Calculations on the recoil ejection of TiF4 from the surface of initially clean TiN(100) in which N is replaced by 3 F, 2.8 per square nanometre (kick along the outward normal to the group TiF4 as a whole with ligands that it shared with its neighbours, which has 1 Ti-N and 4 F-Ti bonds to the surface and whose Ti lies 0.20 Å below the highest atom, 0.71 nm² cell at 0 K, one trajectory after a recoil of 9.062 eV) with r2SCAN molecular dynamics yield a strongest force attracting the TiF4 species back towards the surface of 5.68 eV/Å, an upward displacement of the TiF4 at maximum restoring force of 0.370 Å, a TiF4 desorption angle, measured from the normal as it comes clear of 0 degrees, an in-plane translational energy of TiF4 on leaving the surface of 0.00 eV, a KE_rot + KE_vib of TiF4 as it clears the surface of 0.86 eV and an E_k(slab) when the TiF4 gets clear of the surface of 0.79 eV.